First-principles data

amorphous Si<sub>3</sub>N<sub>4</sub> with surface densities of 4.3 NH<sub>2</sub> and 4.3 NH per nm², reaction N-H* + HBpin → N-B(pin)* + H2 (HBpin = pinacolborane), cell footprint 1.16 nm²; optB88-vdW//r²SCAN+rVV10 (remark: r2SCAN+rVV10 missed its lab check on barriers; its edge-sharing tetrahedra may be unusually reactive; one patch of a glass that a learned potential made; the slab has a lower form); surface reaction barrier starting from the adsorbed state 1.04 eV; E<sub>TS</sub> − E(separated reactants) 0.04 eV
alpha-quartz SiO2 in P3221, P on Si's site next to interstitial O, charge 0, spin 1/2, about C2 symmetry; hybrid DFT (HSE06); spin population summed over all O atoms 1.02 electrons; spin population summed over all P atoms -0.02 electrons; spin population summed over all Si atoms 0.00 electrons
one Sr interstitial in organosilicate glass (SiCOH) with one CH3 per Si, charge state +2, averaged over cells; DD-PBE0 on r²SCAN geometries (remark: not checked against measurements; the glass is a bond-switching model; a saddle is unconfirmed); migration barrier over 10 Å from the lowest-energy site 1.68 eV
amorphous-phase HfO<sub>2</sub>, θ(F) = 6.7 nm⁻², ligand transfer F* + AlCl2(CH3) → Cl* + AlFCl(CH3), which hands Cl to a top Hf atom (originally bonded to 5 F and 1 O), simulation cell with a 1.19 nm² cross-section parallel to the surface; transition-state theory on r²SCAN+rVV10 (remark: this method missed its lab check on barriers; a higher saddle may lie on the way; one patch of a glass that a learned potential made; the products lie above the transition state; the surface is metastable, as it has a lower form); log10 k<sub>ads</sub>→TS (s⁻¹) at 150 °C, adsorbed state as reactant 6.5; log10 k<sub>ads</sub>→TS (s⁻¹) at 250 °C, adsorbed state as reactant 7.7; log10 k<sub>ads</sub>→TS (s⁻¹) at 350 °C, adsorbed state as reactant 8.5
free pair of neutral calcium atoms, lowest-energy spin-unrestricted solution found; scalar-relativistic Hartree-Fock (remark: unlike r2SCAN's); number of spin-up minus spin-down electrons with the atoms 0.3 Å apart 2; number of spin-up minus spin-down electrons with the atoms 1 Å apart 6; number of spin-up minus spin-down electrons with the atoms 1.5 Å apart 0.00; number of spin-up minus spin-down electrons with the atoms 1.6 Å apart 0.00; number of spin-up minus spin-down electrons with the atoms 2.4 Å apart 0.00; number of spin-up minus spin-down electrons with the atoms 2.6 Å apart 0.00
In-Ga-Zn oxide (amorphous, 10:1:1 metal atomic ratio), O atom (bonded to 4 In; 3.42 Å from the defect) at an O vacancy holding two H (charge 0; as two H on metals; the missing O was bonded to 3 In and 1 Zn; nearest metals In at 2.1 Å, In at 2.2 Å, Zn at 2.3 Å, In at 3.1 Å and In at 3.2 Å); HSE06 on r²SCAN geometries (remark: such values missed their lab check; a learned potential made the glass); nuclear quadrupole coupling constant C_Q of ¹⁷O -2.27 MHz
reaction Mo(N(CH3)2)4(g) + 2 SiH3CH3(g) → MoSi2(s) + 2 HN(CH3)2(g) + 2 CH3NCH2(g) + 2 H2(g) + 2 CH4(g); rev-vdW-DF2 (remark: this method missed its lab check, putting depositions too far uphill); electronic energy of reaction -1.50 eV; free energy change of the reaction at 200 °C, 1 bar of each gas -4.70 eV; free energy change of the reaction at 300 °C, 1 bar of each gas -5.34 eV; free energy change of the reaction at 400 °C, 1 bar of each gas -5.97 eV
reaction RuCp(CO)* → Ru(Cp)* + CO* on Ru(10-15); r²SCAN+rVV10//rev-vdW-DF2 (remark: the same calculation in rev-vdW-DF2 missed its lab check); transition-state energy relative to the adsorbed reactant 0.28 eV
one In atom on substrate-free graphene with a complex of one C vacancy and 3 N substitutionals on its rim sites, activated state for permeation through the membrane; r²SCAN+rVV10; absolute out-of-plane displacement from the sheet mid-plane 0.33 angstrom; atoms-in-molecules (AIM) charge on In 1.57 e; local magnetic moment on the In atom from Hirshfeld partitioning 0.05 μ_B; spin moment of the whole cell (N↑ − N↓) 0 μ_B; minimum In–N separation 2.02 angstrom; minimum In–C separation 2.03 angstrom
amorphous In-Ga-Zn oxide (In:Ga:Zn = 4:2:3), In atom (bonded to 5 O; to 6 O without the defect; 2.44 Å from the defect) at an O vacancy (charge 0; the missing O was bonded to 4 In; nearest metals In at 2.2 Å, In at 2.2 Å, In at 2.4 Å, In at 2.4 Å and In at 3.1 Å); LAK on r²SCAN geometries (remark: such values missed their lab check, which had only other elements; a learned potential made the glass); C_Q (e²qQ/h) of ¹¹⁵In 371 MHz
gas-phase reaction CH3CH2SH + Si(OCH3)(OSiH3)3 → Si(OH)(OSiH3)3 + CH3CH2SCH3, second reactant: a molecular model of a methoxy group; surface modeled: silica; PBE0-D3(BJ)//ωB97X-D3(BJ) (remark: not checked against measurements); singlet TS enthalpy relative to isolated reactants (T = 298 K) 263.2 kJ mol⁻¹
cubic Ta in Im-3m, No. 229, yttrium on a lattice site (YTa); LAK + defect scattering theory; dilute-limit defect resistivity per at.% 5.11 μΩ cm per at.%
rutile TiO2 with 2 Al for Ti and 1 O vacancy in 16 formula units, lowest arrangement found, (110) film strained 50% of the way to the lattice of IrO2, space group Cm, the ideal rutile cell's axes a ≤ b; r²SCAN+rVV10 (remark: not checked against measurements; the rutile cell can't hold a distortion that may lower it; for one orientation of the dopants; the cell is polar, so this may be a frozen ferroelectric's response; undoped rutile TiO2 comes out much too soft; includes local shifts around the defects); point-charge polarization with formal ionic charges 16.6 μC/cm2
heterogeneous reaction Ni(CH<sub>2</sub>CHCH<sub>2</sub>)<sub>2</sub>(gas) + Si<sub>2</sub>H<sub>6</sub>(gas) → NiSi<sub>2</sub>(solid) + 2 CH<sub>3</sub>CHCH<sub>2</sub>(gas) + 2 H<sub>2</sub>(gas); CCSD(T) with measured sublimation enthalpies and rev-vdW-DF2's formation energy of the solid; reaction enthalpy at 298 K -3.18 eV
Si(111), with one Cl on each top Si atom, after replacing 5.2 Cl per nm² by F, 1.15 nm² cell; r²SCAN+rVV10 (remark: from a provisional projection); ⟨ICOHP⟩ of F–Si bonds, added F bound to 1 Si -8.12 eV; mean fluorine–silicon bond order (ICOBI) for added fluorine bound to 1 Si 0.67
one Fe atom on free-standing graphene with a divacancy whose 4 rim atoms each carry one H; rev-vdW-DF2 on r²SCAN+rVV10 geometries (remark: the same calculation in r2SCAN+rVV10 missed its lab check); adsorption energy at the most stable site, relative to the isolated atom (positive = bound) 1.77 eV; relative energy of the permeation transition state (reference: isolated atom) -1.00 eV; energy at the most stable site relative to an adatom on the pristine sheet -1.22 eV; transition-state energy for passing through the sheet, relative to an adatom on the pristine sheet -0.46 eV
interstitial H near the interface of Al2O3 on As-terminated In0.5Ga0.5As(001), 9.2 Å into the In0.5Ga0.5As from interface 1, the upper As-terminated (001) face of In0.5Ga0.5As against Al2O3, bonded to 1 As + 1 In at charge +1, bonded to 1 Ga at charge -1; hybrid DFT (HSE06) (remark: one site in one model; its depth differs with its charge); M<sub>tot</sub> (spin) for charge state -1 0.00 μ_B; length of the shortest bond formed by the H atom, with Ga, charge state -1 1.656 angstrom; IAO atomic charge of H for the defect in charge state -1 -0.18 e
Ir in Fm-3m, interstitial He at the 1/2⟨110⟩ 60° dislocation, Burgers vector 1/2⟨110⟩, line along ⟨110⟩, glide plane (111), one defect per 8.1 Å of line; DFT (PBEsol) (remark: the same calculation in r2SCAN missed its lab check in other metals); segregation energy to the dislocation, sign chosen so that positive means attraction 2.81 eV
bare a-InGaZnO<sub>4</sub>, surface Zn atom (bonded to 3 O, and to O of the adsorbate; 1.6 Å below the adsorbate-free surface's top heavy atom) beside intact adsorbed hexafluoroacetylacetone (enol), adsorbate coverage of 0.86 per nm²; PBEsol ΔSCF on r²SCAN+rVV10 geometries (remark: its lab check passed, but had no case like this; one small patch, and a learned potential made the glass; its calibration, in a metal, may not carry over; at best metastable, as a reacted form is lower; a bond of the surface opens); Zn 2p3/2 XPS binding energy referred to the vacuum level of the surface before adsorption and calibrated to a single measured peak 1027.17 eV
Al-Mo co-doped m-ZrO<sub>2</sub> (P21/c), 12.5 cat% Al and 6.25 cat% Mo, fully relaxed Zr<sub>26</sub>Al<sub>4</sub>Mo<sub>2</sub>O<sub>64</sub> supercell, one special quasi-random structure; r²SCAN+rVV10 (remark: the monoclinic phase is strongly distorted); mean Z* of Al 3.39 e; mean Z* of Zr 5.29 e; mean Z* of Mo 6.13 e; mean Z* of O -2.55 e
α-Al<sub>2</sub>O<sub>3</sub>(0001) following HCl adsorption on the bare surface to θ = 5.1 nm⁻², removal of one surface atom as H2O(g), simulation cell with a 1.37 nm² cross-section parallel to the surface; RPBE//r²SCAN+rVV10 (remark: not checked against measurements; an upper bound); removal energy of the most easily removed site found, with surface species providing any ligands 1.46 eV
free-standing ZrO<sub>2</sub>(111) (cubic P-43m parent phase, thickness of 5 cation layers), each face losing 2 O per 45 Å² and gaining 2 F for every O lost; r²SCAN+rVV10 (remark: not checked against measurements; the film left that phase as it relaxed, and what it became depends on the search); average bond distance in metal layer 1 counting inward from the surface (mean of top and bottom) 2.086 angstrom; average bond distance in metal layer 2 counting inward from the surface (mean of top and bottom) 2.139 angstrom; average bond distance in metal layer 3 counting inward from the surface (mean of top and bottom) 2.144 angstrom
rhodium thermal ALD on the Rh(111) surface by alternating Rh(CH<sub>2</sub>CHCH<sub>2</sub>)<sub>3</sub> and NH<sub>3</sub> pulses, doses: 10 Pa for 2 s then 100 Pa for 10 s, with 5 s purges; a mean-field microkinetic model on r²SCAN+rVV10//rev-vdW-DF2 (worse than guessing on published processes) (remark: this model missed its lab check; the model has no sink for the precursor's carbon, so any that stays limits growth; the slab's lower magnetic state isn't used; no growth of Rh, with solid C favoured; that may be false, as this functional puts deposition too far uphill); net Rh gain per ALD cycle at a substrate temperature of 100 °C 0.00 atoms/nm²; net Rh gain per ALD cycle at a substrate temperature of 200 °C 0.00 atoms/nm²; net Rh gain per ALD cycle at a substrate temperature of 300 °C 0.032 atoms/nm²
4H-SiC in P6<sub>3</sub>mc, No. 186, oxygen–boron defect pair (O<sub>i</sub>–B<sub>Si</sub>), 4H polytype, charge -1, on the Si site with 4 C at 1.89 to 1.90 Å, atom: C with 1 O at 1.42 Å and 3 Si at 1.85 to 1.86 Å, 1.4 Å from the defect; PBEsol ΔSCF on r²SCAN geometries (remark: such values missed their lab check); carbon 1s core-electron binding energy minus its value at the same site in the defect-free lattice 0.55 eV; C 1s core-level binding energy shift relative to the average over C sites in the perfect crystal 0.57 eV
In-Ga-Zn oxide (amorphous, 1:3:6 metal atomic ratio), O atom (neighbours Ga at 1.88 Å (which has 4 O), Zn at 2.00 Å (3 O), Zn at 2.05 Å (4 O), Zn at 2.38 Å (5 O); 2.46 Å from the defect) at an O vacancy (charge +1; the missing O was bonded to 1 Ga and 3 Zn; nearest metals Zn at 1.7 Å, Zn at 1.9 Å, Zn at 2.2 Å, Zn at 2.9 Å and Ga at 2.9 Å); LAK on r²SCAN geometries (remark: not checked against measurements; a learned potential made the glass; this form is never the stable one in HSE06); Fermi contact coupling A<sub>iso</sub> of ¹⁷O -32.4 MHz; ¹⁷O hyperfine principal value (smallest in magnitude) -26.4 MHz; ¹⁷O hyperfine tensor eigenvalue of second-largest magnitude -26.5 MHz; ¹⁷O HFC tensor principal value of greatest magnitude -44.4 MHz
Cu (111), bare, reaction [C4H9S]* + Hf(NMe2)4 → NMe2* + [C4H9S]Hf(NMe2)3* (Hf(NMe2)4 = tetrakis(dimethylamido)hafnium) at a full inhibitor layer of diethyl sulfide (bound by Et2S → C4H9S* + ½ H2; 2.7 per nm²), cell footprint 1.48 nm²; optB88-vdW//r²SCAN+rVV10 (remark: not checked against measurements); E<sub>TS</sub> − E(separated reactants) 1.08 eV; surface reaction barrier starting from the adsorbed state 2.01 eV; E(adsorbed products) − E(separated reactants) 0.62 eV
reaction Ti(CH3)2(Cp)* → Ti(CH3)(Cp)* + CH3* on N/Ti-terminated TiN(100); r²SCAN+rVV10//rev-vdW-DF2 (remark: the same calculation in rev-vdW-DF2 missed its lab check); transition-state energy relative to the adsorbed reactant 1.17 eV
transfer of one hydrogen atom from adsorbed PH<sub>3</sub> to the Mo/N-terminated β-Mo<sub>2</sub>N(001) surface to leave adsorbed PH<sub>2</sub>; rev-vdW-DF2 (remark: this method missed its lab check; the saddle is mainly another motion than the bond's breaking); transition-state energy relative to the adsorbed reactant 0.11 eV; transition-state energy referenced to the vapor-phase reactant -1.16 eV
Ta<sub>2</sub>O<sub>5</sub> (amorphous), reaction Ta-O + NH3 → Ta-NH2 + H-O of one molecule with one Ta-O bond, one representative bond, d(Ta–O) = 2.07 Å, forming ∠Ta–O–Ta = 106° and 106°, attacked Ta bound to 6 O, leaving O to 3 Ta; PBE0-D3(BJ) on r²SCAN+rVV10 geometries (remark: a learned potential made the glass; the attacked bond doesn't fully break; a higher saddle may lie on the way); computed E<sub>g</sub>(Γ) at the transition state 5.54 eV
the gas-phase reaction InH2(SiMe3) → InH2 + SiMe3; CCSD(T)//PBE0-D3(BJ) (remark: not checked against measurements); bond dissociation enthalpy, ΔH_298 261.7 kJ mol⁻¹
the first intermediate in the aqueous cleavage of the Si-Si bond of Si(OH)3-SiH3 (a cluster model of silicon) by F⁻, 3 further explicit waters, etchant at 1 mol/L, associative path; at this point: adduct; B3LYP-D4/C-PCM; Si(central)–Si(leaving) bond length 2.357 angstrom; Si–F distance to the incoming group 1.794 angstrom; angle between the newly formed bond and the leaving-group bond 85 deg
cubic MgO in Fm-3m, No. 225, struck O lattice atom, single 42.8 eV recoil along [0.2 -0.44 1] in a 184-atom cell at 0 K, 6-fold Mg coordination, launched 26° from the vector to a bonded neighbour, initial line of flight passing 0.8 Å from the Mg atom 4.6 Å ahead; r²SCAN molecular dynamics; recoil atom displacement after 27.8 fs 3.37 angstrom; recoil atom displacement after 41.82 fs 3.51 angstrom; recoil atom displacement after 63.94 fs 3.13 angstrom; recoil atom displacement after 92.26 fs 2.98 angstrom; recoil atom displacement after 139.24 fs 2.73 angstrom; recoil atom displacement after 210.95 fs 2.84 angstrom